Calculated properties

Ba2PoMnO6 (Fm-3m) by PBEsol+SOC (remark: not the ground state) -> calculated band gap 0.78 eV
Ca4MgAg5 (P4/mmm), Sc substituting for Ca (8-fold site), 1 in 16 by r2SCAN+SOC -> density of states within about 0.4 eV of the Fermi level 0.557 states/eV per atom
ZrPt2Se5Te (Cm), two-dimensional (2D) nanosheet, 3 layers by HSEsol -> calculated band gap 0.85 eV
intermetallic MnGa4 (R-3m) by PBEsol+DMFT -> largest lasting moment of a d shell in the paramagnet 0.671 μB, largest instantaneous moment of a d shell 1.991 μB